Simulation summary

According to r2SCAN, Sc3N2S (space group P-3m1) has a reflectivity for light of wavelength 450 nm of 19 %, a reflectivity for light of wavelength 550 nm of 15 %, a reflectivity for light of wavelength 633 nm of 22 % and a reflectivity for light of wavelength 650 nm of 24 %. At the r2SCAN level, Sc4AuAl3 (space group P4/mmm) shows a reflectivity for light of wavelength 450 nm of 51 %, a reflectivity for light of wavelength 550 nm of 55 %, a reflectivity for light of wavelength 633 nm of 57 % and a reflectivity for light of wavelength 650 nm of 58 %. At the r2SCAN level, LaPdGe3 (space group I4mm) shows a reflectivity for light of wavelength 450 nm of 58 %, a reflectivity for light of wavelength 550 nm of 57 %, a reflectivity for light of wavelength 633 nm of 61 % and a reflectivity for light of wavelength 650 nm of 61 %. According to r2SCAN, CaAu4Ge (space group Pmma) has a reflectivity for light of wavelength 450 nm of 55 %, a reflectivity for light of wavelength 550 nm of 57 %, a reflectivity for light of wavelength 633 nm of 55 % and a reflectivity for light of wavelength 650 nm of 56 %. At the r2SCAN level, Y3Zn3Al (space group C2/m) shows a reflectivity for light of wavelength 450 nm of 43 %, a reflectivity for light of wavelength 550 nm of 51 %, a reflectivity for light of wavelength 633 nm of 57 % and a reflectivity for light of wavelength 650 nm of 59 %. At the r2SCAN level, YSc3Ni2 (space group C2/m) shows a reflectivity for light of wavelength 450 nm of 47 %, a reflectivity for light of wavelength 550 nm of 48 %, a reflectivity for light of wavelength 633 nm of 50 % and a reflectivity for light of wavelength 650 nm of 51 %. At the r2SCAN level, Y2TaRu3 (space group Cmmm) shows a reflectivity for light of wavelength 450 nm of 46 %, a reflectivity for light of wavelength 550 nm of 48 %, a reflectivity for light of wavelength 633 nm of 52 % and a reflectivity for light of wavelength 650 nm of 53 %. According to r2SCAN, Y5Pd2As (space group I4/mcm) has a reflectivity for light of wavelength 450 nm of 28 %, a reflectivity for light of wavelength 550 nm of 51 %, a reflectivity for light of wavelength 633 nm of 55 % and a reflectivity for light of wavelength 650 nm of 56 %. At the r2SCAN level, ScMgHf2N (space group P4/mmm) shows a reflectivity for light of wavelength 450 nm of 52 %, a reflectivity for light of wavelength 550 nm of 48 %, a reflectivity for light of wavelength 633 nm of 46 % and a reflectivity for light of wavelength 650 nm of 47 %. At the r2SCAN+rVV10 level, MgInTe2 (space group R-3m) shows a reflectivity for light of wavelength 450 nm of 33 %, a reflectivity for light of wavelength 550 nm of 40 %, a reflectivity for light of wavelength 633 nm of 46 % and a reflectivity for light of wavelength 650 nm of 45 %. At the r2SCAN level, CaZn2Si2 (space group P4/nmm) shows a reflectivity for light of wavelength 450 nm of 57 %, a reflectivity for light of wavelength 550 nm of 48 %, a reflectivity for light of wavelength 633 nm of 46 % and a reflectivity for light of wavelength 650 nm of 45 %. According to r2SCAN, Mo5Cr (space group Cmmm) has a reflectivity for light of wavelength 450 nm of 58 %, a reflectivity for light of wavelength 550 nm of 61 %, a reflectivity for light of wavelength 633 nm of 59 % and a reflectivity for light of wavelength 650 nm of 60 %. At the r2SCAN level, LaMg6In6 (space group Immm) shows a reflectivity for light of wavelength 450 nm of 74 %, a reflectivity for light of wavelength 550 nm of 72 %, a reflectivity for light of wavelength 633 nm of 72 % and a reflectivity for light of wavelength 650 nm of 72 %. At the r2SCAN+rVV10 level, ScZrTe4 (space group P2/m) shows a reflectivity for light of wavelength 450 nm of 30 %, a reflectivity for light of wavelength 550 nm of 39 %, a reflectivity for light of wavelength 633 nm of 44 % and a reflectivity for light of wavelength 650 nm of 43 %. At the r2SCAN+rVV10 level, Ba2HgBi2 (space group Cmc21) shows a reflectivity for light of wavelength 450 nm of 45 %, a reflectivity for light of wavelength 550 nm of 47 %, a reflectivity for light of wavelength 633 nm of 46 % and a reflectivity for light of wavelength 650 nm of 45 %. According to r2SCAN, BaAg2SnGe (space group P4/nmm) has a reflectivity for light of wavelength 450 nm of 41 %, a reflectivity for light of wavelength 550 nm of 39 %, a reflectivity for light of wavelength 633 nm of 50 % and a reflectivity for light of wavelength 650 nm of 51 %.